When B impurity at the bcc-W Σ13(431)[-111] STGB (1 solute atom per 1.02 nm²) is calculated with DFT-PBEsol (remark: the same calculation in r2SCAN missed its lab check), the segregation energy from an interstitial site in bulk W (negative if bound) (most stable site) is -3.23 eV.